Simulation summary

r²SCAN predicts that a neutral In vacancy in Na3AuIn2 (Fd-3m) (24-atom cell, from the pure elements) has a formation energy of 1.1 eV.
SCAN+rVV10 predicts that a neutral H interstitial defect in Fe₃Sn₇ (Im3̄m) (40-atom cell, Fe-rich) (remark: doubtful: it includes the strain energy of another functional's geometry) has a formation energy of 0.2 eV.